Calculations on Ti10Sn3Sb3 (P-62m) with DFT (r2SCAN) yield a bulk modulus of 115 GPa.
Calculations on Ba2CuO2Se (P4/mmm) with DFT (r2SCAN) yield a bulk modulus of 69 GPa.
With DFT (r2SCAN), we obtain for Mg3Se2S (P-3m1) a bulk modulus of 70 GPa.
With DFT (r2SCAN), we obtain for Si2TeSe (R-3m) a bulk modulus of 60 GPa.
With DFT (r2SCAN), we obtain for Co5Ti3 (Im-3m) a bulk modulus of 164 GPa.
Calculations on Nb3CrO6 (P1) with r2SCAN+U yield a bulk modulus of 210 GPa.
With DFT (r2SCAN), we obtain for Ni9SiSb2 (P4/mmm) a bulk modulus of 201 GPa.
With DFT (r2SCAN), we obtain for tantalum monoxide (Pm-3m) a bulk modulus of 284 GPa.
With DFT (r2SCAN), we obtain for GaTa2N (P63/mmc) a bulk modulus of 234 GPa.
Calculations on In2MoO10Te2 (P21/c) with DFT (r2SCAN) yield a bulk modulus of 45 GPa.
Calculations on Au2V (Immm) with DFT (r2SCAN) yield a bulk modulus of 142 GPa.
Calculations on V3C (Cmcm) with DFT (r2SCAN) yield a bulk modulus of 259 GPa.
Calculations on L21 MnNi2Ge with DFT (r2SCAN) yield a bulk modulus of 174 GPa.
With DFT (r2SCAN), we obtain for Zn2KRb2F7 (I4/mmm) a bulk modulus of 57 GPa.
With DFT (r2SCAN), we obtain for Ti8O13 (C2/m) a bulk modulus of 188 GPa.
With DFT (r2SCAN), we obtain for CoMn3Ge (P213) a bulk modulus of 128 GPa.
Calculations on SnNbHf (I4/mmm) with DFT (r2SCAN) yield a bulk modulus of 136 GPa.
With DFT (r2SCAN), we obtain for Pd5Se2 (C2/c) a bulk modulus of 128 GPa.
Calculations on SmNpO4 (Fddd) with DFT (r2SCAN) yield a bulk modulus of 157 GPa.
Calculations on In2Y4O9 (P21/c) with DFT (r2SCAN) yield a bulk modulus of 87 GPa.
Calculations on AgPd4Te (P21/m) with r2SCAN+rVV10 yield a bulk modulus of 121 GPa.
With r2SCAN+U, we obtain for AlFeSr2O6 (Fm-3m) a bulk modulus of 162 GPa.
Calculations on HgBaS2 (Pmc21) with r2SCAN+rVV10 yield a bulk modulus of 42 GPa.
With DFT (r2SCAN), we obtain for ScPbNaO4 (Pmc21) a bulk modulus of 108 GPa.